Within DFT (LDA), CaFe2O4 [Fd-3m] (compare: mixture) is found to have a volume in the local-density approximation of 9.61 Å³/atom, a LDA formation energy of -1.952 eV/atom and a highest LDA on-site magnetic moment of 0.99 μ_B. Measurements on CaFe2O4 (Pnma) find a formation enthalpy of -1530.9 kJ/mol (298 K). ReMnB [Pnma] was studied in DFT (r2SCAN), where its magnetic moment equals 0.8 μB per atom. Within r²SCAN+U, with Eu²⁺ and U = 5 eV, Eu3(PO4)2 [R-3m] is found to have a bottom of the unoccupied 4f states (r2SCAN+U) of 13.0 eV and an energy position of the topmost occupied 4f state from r²SCAN+U of 2.7 eV. Within optB86b-vdW, RhO(OH) [Pmn21] is found to have an atomic volume of 8 Å³/atom. PrLuO3 perovskite was studied in DFT (PBE) (remark: 4f levels left out), where its calculated energy band gap equals 4.4 eV. Within hybrid DFT (HSE06), MnFeO3 [Cc] is found to have a HSE06 band gap of 2.49 eV. Within DFT (PBEsol), Na2S2O7 [P1] is found to have a formation energy of -1.7 eV/atom. Measurements on Na2S2O7 (P-1) find a formation enthalpy of -1925.1 kJ/mol (298 K). Within DFT (r2SCAN), BAsO4 [C2221] is found to have a magnetic moment of 0.0 μB per atom. ZrCo4Pt [F-43m] was studied in DFT (r2SCAN), where its formation energy equals -0.3 eV/atom. Rb2VOF5 [Imm2] was studied in hybrid DFT (HSE06), where its calculated energy band gap equals 5.0 eV. Ti3Fe3BeGe2 [P-62m] was studied in DFT (r2SCAN), where its formation energy equals -0.4 eV/atom. CuSe6Cl2 [P-1] was studied in r²SCAN+rVV10, where its magnetic moment equals 0.0 μB per atom.